SiGe (F-43m) with Al replacing 1.56% of the Si atoms (3.7×10²⁰ cm⁻³), ordered alloy, periodic array of neutral dopants, at the undoped r2SCAN lattice, no spin-orbit coupling | TASK on r2SCAN geometries (remark: the same calculation in HSE06 missed its lab check) | computed change in Eg on adding as many holes to the undoped host in jellium: 0.009 eV | hole effective mass from the plasma frequency (undoped host in jellium, same p): 0.273 m₀ | bare plasma frequency ωp of the pristine host at equal hole density in a uniform neutralising background: 1.36 eV
tantalum-doped 2H-WS2 (P63/mmc) at a doping concentration of 2.3×10²¹ cm⁻³ (12.5% of W sites), bulk layered crystal, periodic array of neutral dopants, at the undoped r2SCAN+rVV10 lattice, no spin-orbit coupling | HSE06 on r2SCAN+rVV10 geometries (remark: this method missed its lab check) | computed change in Eg on adding as many holes to the undoped host in jellium: -0.065 eV | hole effective mass from the plasma frequency (undoped host in jellium, same p): 0.759 m₀ | bare plasma frequency ωp of the pristine host at equal hole density in a uniform neutralising background: 2.04 eV
niobium-doped 2H-MoSe2 (P63/mmc) at a doping concentration of 2.0×10²¹ cm⁻³ (12.5% of Mo sites), bulk layered crystal, periodic array of neutral dopants, at the undoped r2SCAN+rVV10 lattice, no spin-orbit coupling | r2SCAN on r2SCAN+rVV10 geometries (remark: the same calculation in HSE06 missed its lab check) | computed change in Eg on adding as many holes to the undoped host in jellium: 0.016 eV
Si3Ge in the P-4m2 structure with 6.25% substitution of Ge by P (dopant density 7.5×10²⁰ cm⁻³), ordered alloy, periodic array of neutral dopants, at the undoped r2SCAN lattice, no spin-orbit coupling | HSE06 on r2SCAN geometries (remark: this method missed its lab check) | computed ΔEg (undoped host, same electron density, jellium background): -0.038 eV
4H-SiC (P63mc) with N on 2.78% of the C sites (1.3×10²¹ cm⁻³), periodic array of neutral dopants, site beside 4 Si (hexagonal), at the undoped r2SCAN lattice, site symmetry 3m, no spin-orbit coupling | HSE06 on r2SCAN geometries (remark: this method missed its lab check; another form is close in energy, and other methods may prefer it) | computed ΔEg (undoped host, same electron density, jellium background): -0.046 eV | optical effective mass m*_opt of the dopant-free host with as many extra electrons and a uniform neutralizing background: 0.427 m₀ | unscreened Drude plasma energy with the dopants replaced by jellium at the same free-electron density: 2.08 eV
Si (Fd-3m) doped with 1.56 at.% substitutional Al (7.7×10²⁰ cm⁻³), periodic array of neutral dopants, at the undoped r2SCAN lattice, no spin-orbit coupling | DFT (r2SCAN) (remark: the same calculation in HSE06 missed its lab check) | computed change in Eg on adding as many holes to the undoped host in jellium: 0.016 eV | hole effective mass from the plasma frequency (undoped host in jellium, same p): 0.366 m₀ | bare plasma frequency ωp of the pristine host at equal hole density in a uniform neutralising background: 1.71 eV
SnO2 (tetragonal, P42/mnm) with 2.08% Cl occupancy of the O site (1.1×10²¹ cm⁻³), periodic array of neutral dopants, at the undoped r2SCAN lattice, site symmetry mm2, no spin-orbit coupling | LAK on r2SCAN geometries (remark: the same calculation in HSE06 missed its lab check; another form is close in energy, and other methods may prefer it) | computed ΔEg (undoped host, same electron density, jellium background): -0.002 eV | shift of the absorption edge to higher energy in the dopant-free host with the same number of extra electrons in jellium: 1.446 eV | optical effective mass m*_opt of the dopant-free host with as many extra electrons and a uniform neutralizing background: 0.407 m₀ | unscreened Drude plasma energy with the dopants replaced by jellium at the same free-electron density: 1.97 eV
GaN (space group P6_3mc) doped with 6.1×10²⁰ cm⁻³ of Zn replacing 1.39% of the Ga atoms, periodic array of neutral dopants, at the undoped r2SCAN lattice, no spin-orbit coupling | DFT (r2SCAN) (remark: the same calculation in HSE06 missed its lab check) | computed change in Eg on adding as many holes to the undoped host in jellium: 0.015 eV | increase in the optical gap ΔEg,opt (undoped host, equal hole density in jellium): 0.186 eV | hole effective mass from the plasma frequency (undoped host in jellium, same p): 1.48 m₀ | bare plasma frequency ωp of the pristine host at equal hole density in a uniform neutralising background: 0.754 eV
Ge (Fd-3m) doped with 1.56 at.% substitutional Sb (6.8×10²⁰ cm⁻³), periodic array of neutral dopants, at the undoped r2SCAN lattice, no spin-orbit coupling, conduction band edge taken at L | DFT (r2SCAN) (remark: the same calculation in HSE06 missed its lab check; the band edge that is followed isn't the host's outermost in this method) | computed ΔEg (undoped host, same electron density, jellium background): -0.007 eV
3C-SiC (F-43m) with B on 3.7% of the Si sites (1.8×10²¹ cm⁻³), periodic array of neutral dopants, at the undoped r2SCAN lattice, no spin-orbit coupling | TASK on r2SCAN geometries (remark: the same calculation in HSE06 missed its lab check) | computed change in Eg on adding as many holes to the undoped host in jellium: 0.049 eV | hole effective mass from the plasma frequency (undoped host in jellium, same p): 0.682 m₀ | bare plasma frequency ωp of the pristine host at equal hole density in a uniform neutralising background: 1.90 eV
InP (F-43m) with Sn replacing 1.56% of the In atoms (3.1×10²⁰ cm⁻³), periodic array of neutral dopants, at the undoped r2SCAN+rVV10 lattice, no spin-orbit coupling | LAK on r2SCAN geometries (remark: the same calculation in HSE06 missed its lab check) | computed ΔEg (undoped host, same electron density, jellium background): -0.003 eV
ZnO (space group P6_3mc) doped with 8.8×10²⁰ cm⁻³ of Sb replacing 2.08% of the Zn atoms, periodic array of neutral dopants, at the undoped r2SCAN lattice, site symmetry 3m, no spin-orbit coupling | TASK on r2SCAN geometries (remark: the same calculation in HSE06 missed its lab check; another form is close in energy, and other methods may prefer it) | computed ΔEg (undoped host, same electron density, jellium background): -0.045 eV | shift of the absorption edge to higher energy in the dopant-free host with the same number of extra electrons in jellium: 1.059 eV | optical effective mass m*_opt of the dopant-free host with as many extra electrons and a uniform neutralizing background: 0.431 m₀ | unscreened Drude plasma energy with the dopants replaced by jellium at the same free-electron density: 1.68 eV